First-principles data

compound; space group; system; method; remark; result
2H-aluminium nitride; -; Si-for-Al substitution paired with an Y-for-Al substitution, q = +1, point group C1; RPBE at r2SCAN's lattice; -; ⟨d(Si–N)⟩ over 4 N neighbors of the defect Si 1.770 Å
wurtzite GaN; P63mc; Al on Ga's site next to Si on Ga's site, charge +1, Cs symmetry; RPBE at r2SCAN's lattice; further local modes may be missing; "⟨d(Si–N)⟩ over 4 N neighbors of the defect Si 1.783 Å; ⟨d(Al–N)⟩ over 4 N neighbors of the defect Al 1.900 Å"